Calculated properties

GaAlP₂ in #122 was studied in PBEsol, where its elastic constant C13 equals 63.39 GPa, its elastic constant C33 equals 131.0 GPa, its elastic constant C44 equals 63.21 GPa, its Poisson's ratio (Hill average) equals 0.260, its Vickers hardness (empirical estimate) equals 7.415 GPa and its longitudinal speed of sound in a polycrystal equals 6.830 km/s.
HfNbN in #156 was studied in r2SCAN, where its elastic constant C13 equals 122.8 GPa, its elastic constant C33 equals 437.4 GPa, its elastic constant C44 equals 114.8 GPa, its Drude plasma energy (mean over directions) equals 2.813 eV, its Drude plasma energy (in the basal plane) equals 2.615 eV and its Drude plasma energy (along c) equals 3.173 eV.
Within PBEsol, TiWRuCu in #99 is found to have an elastic constant C13 of 180.6 GPa, an elastic constant C33 of 285.7 GPa, an elastic constant C44 of 128.1 GPa, a Drude plasma energy (mean over directions) of 3.652 eV, a Drude plasma energy (in the basal plane) of 4.115 eV and a Drude plasma energy (along c) of 2.476 eV.
Within PBE, BeHgZnTe3 in P3m1 is found to have an elastic constant C13 of 26.54 GPa, an elastic constant C33 of 91.01 GPa, an elastic constant C44 of 18.44 GPa, a Poisson's ratio (Hill average) of 0.295, a longitudinal speed of sound in a polycrystal of 3.368 km/s and a transverse speed of sound in a polycrystal of 1.817 km/s.